* monoclinic hafnium dioxide in P2_1/c, No. 14, S atom occupying an O lattice site (S_O), at the O site with 3 Hf neighbors (average distance 2.08 Å), spin moment 0 μB in the +6 charge state and 1 μB in the +5 charge state, with the +6 charge state in a metastable structure: HSE06 (remark: it has rearranged away from the named sites; the same atoms are lower as another defect; one charge is never the lowest (negative U); an unsure charge correction; such values missed their lab check) relaxation energy (charge +6, from the geometry of charge +5) 2.18 eV, relaxation energy (charge +5, from the geometry of charge +6) 2.69 eV
* α-germanium, substitutional O impurity (O_Ge), spin-polarized, total moment 0 μB at charge state 0 and 1 μB at charge state -1: DD-r2SCAN (remark: it has rearranged away from the named sites; such values missed their lab check) relaxation energy (charge 0, from the geometry of charge -1) 0.08 eV, Huang Rhys factor (charge 0, from the geometry of charge -1) 7.2, effective phonon energy (charge 0, along the 0/-1 configuration coordinate) 11 meV, relaxation energy (charge -1, from the geometry of charge 0) 0.09 eV, Huang Rhys factor (charge -1, from the geometry of charge 0) 7.9, effective phonon energy (charge -1, along the 0/-1 configuration coordinate) 12 meV
* β-silicon nitride, Ir atom occupying a Si lattice site (Ir_Si), spin-polarized, total moment 2 μB at charge state -1 and 1 μB at charge state -2: HISS (remark: the spin is unsure; such values missed their lab check) relaxation energy (charge -1, from the geometry of charge -2) 0.86 eV, Huang Rhys factor (charge -1, from the geometry of charge -2) 34, effective phonon energy (charge -1, along the -1/-2 configuration coordinate) 20 meV, relaxation energy (charge -2, from the geometry of charge -1) 0.83 eV, Huang Rhys factor (charge -2, from the geometry of charge -1) 27, effective phonon energy (charge -2, along the -1/-2 configuration coordinate) 25 meV
* monoclinic gallia, As atom occupying an O lattice site (As_O), oxygen site having 4 gallium neighbours, mean distance 2.01 Å, excess of spin-up over spin-down worth 0 μB at charge +5 and 1 μB at charge +4: r2SCAN (remark: it has rearranged away from the named sites; the same atoms are lower as another defect; one charge is never the lowest (negative U); an unsure charge correction; such values missed their lab check) relaxation energy (charge +5, from the geometry of charge +4) 1.77 eV, Huang Rhys factor (charge +5, from the geometry of charge +4) 42, effective phonon energy (charge +5, along the +5/+4 configuration coordinate) 38 meV, effective phonon energy (charge +4, along the +5/+4 configuration coordinate) 29 meV
* hexagonal gallium(III) nitride, Ge atom occupying a N lattice site (Ge_N), spin-polarized, total moment 1 μB at charge state 0 and 0 μB at charge state -1: DD-r2SCAN (remark: such values missed their lab check) relaxation energy (charge 0, from the geometry of charge -1) 0.53 eV, Huang Rhys factor (charge 0, from the geometry of charge -1) 12, effective phonon energy (charge 0, along the 0/-1 configuration coordinate) 37 meV, relaxation energy (charge -1, from the geometry of charge 0) 0.57 eV, Huang Rhys factor (charge -1, from the geometry of charge 0) 12, effective phonon energy (charge -1, along the 0/-1 configuration coordinate) 39 meV
* 4H-silicon carbide in P6_3mc, No. 186, C-on-Si antisite defect neighboring the H interstitial (C_Si–H_i), at the k site of Si, total magnetic moment 1 μ_B for q = 0 and 0 μ_B for q = -1: HISS (remark: such values missed their lab check) relaxation energy (charge 0, from the geometry of charge -1) 0.91 eV, Huang Rhys factor (charge 0, from the geometry of charge -1) 5.2, effective phonon energy (charge 0, along the 0/-1 configuration coordinate) 185 meV, relaxation energy (charge -1, from the geometry of charge 0) 0.57 eV, Huang Rhys factor (charge -1, from the geometry of charge 0) 3.3, effective phonon energy (charge -1, along the 0/-1 configuration coordinate) 187 meV
* diamond cubic silicon, substitutional Rh impurity (Rh_Si), spin-polarized, total moment 1 μB at charge state 0 and 0 μB at charge state -1: HSE06 (remark: such values missed their lab check) relaxation energy (charge 0, from the geometry of charge -1) 0.19 eV, Huang Rhys factor (charge 0, from the geometry of charge -1) 11, effective phonon energy (charge 0, along the 0/-1 configuration coordinate) 17 meV, relaxation energy (charge -1, from the geometry of charge 0) 0.19 eV, Huang Rhys factor (charge -1, from the geometry of charge 0) 11, effective phonon energy (charge -1, along the 0/-1 configuration coordinate) 17 meV
* alpha-quartz silicon dioxide in P3_221, No. 154, Hf atom occupying a Si lattice site neighboring a vacancy on the O sublattice (Hf_Si–V_O), spin-polarized, total moment 0 μB at charge state 0 and 1 μB at charge state -1: DD-r2SCAN (remark: the same atoms are lower as another defect; such values missed their lab check) relaxation energy (charge 0, from the geometry of charge -1) 1.10 eV, Huang Rhys factor (charge 0, from the geometry of charge -1) 25, effective phonon energy (charge 0, along the 0/-1 configuration coordinate) 34 meV, relaxation energy (charge -1, from the geometry of charge 0) 1.08 eV, Huang Rhys factor (charge -1, from the geometry of charge 0) 24, effective phonon energy (charge -1, along the 0/-1 configuration coordinate) 35 meV
* InGaZnO4 in P2/m, Pt on Ga's site, with its cations ordered, net spin 1 μB at charge 0 and 0 μB at charge -1: HSE06 (remark: such values missed their lab check) relaxation energy (charge 0, from the geometry of charge -1) 1.23 eV, Huang Rhys factor (charge 0, from the geometry of charge -1) 34, effective phonon energy (charge 0, along the 0/-1 configuration coordinate) 32 meV, relaxation energy (charge -1, from the geometry of charge 0) 1.17 eV, Huang Rhys factor (charge -1, from the geometry of charge 0) 44, effective phonon energy (charge -1, along the 0/-1 configuration coordinate) 23 meV
* wurtzite AlN in P63mc, vacancy of Al, net spin 2 μB at charge +1 and 3 μB at charge 0: DD-r2SCAN (remark: may be a broken-symmetry spin state; such values missed their lab check) relaxation energy (charge +1, from the geometry of charge 0) 0.64 eV, Huang Rhys factor (charge +1, from the geometry of charge 0) 9.2, effective phonon energy (charge +1, along the +1/0 configuration coordinate) 59 meV, relaxation energy (charge 0, from the geometry of charge +1) 0.50 eV, Huang Rhys factor (charge 0, from the geometry of charge +1) 7.3, effective phonon energy (charge 0, along the +1/0 configuration coordinate) 54 meV
* monoclinic zirconium oxide in P2_1/c, No. 14, W atom occupying a Zr lattice site (W_Zr), spin-polarized, total moment 2 μB at charge state 0 and 3 μB at charge state -1: HSE06 (remark: such values missed their lab check) relaxation energy (charge 0, from the geometry of charge -1) 1.33 eV, Huang Rhys factor (charge 0, from the geometry of charge -1) 36, effective phonon energy (charge 0, along the 0/-1 configuration coordinate) 33 meV, effective phonon energy (charge -1, along the 0/-1 configuration coordinate) 25 meV
* alpha-aluminium oxide in R-3c, No. 167, Se atom occupying an O lattice site (Se_O), spin-polarized, total moment 1 μB at charge state +5 and 0 μB at charge state +4: HISS (remark: it has rearranged away from the named sites; an unsure charge correction; such values missed their lab check) relaxation energy (charge +5, from the geometry of charge +4) 1.42 eV, Huang Rhys factor (charge +5, from the geometry of charge +4) 35, effective phonon energy (charge +5, along the +5/+4 configuration coordinate) 32 meV, relaxation energy (charge +4, from the geometry of charge +5) 1.38 eV, Huang Rhys factor (charge +4, from the geometry of charge +5) 28, effective phonon energy (charge +4, along the +5/+4 configuration coordinate) 41 meV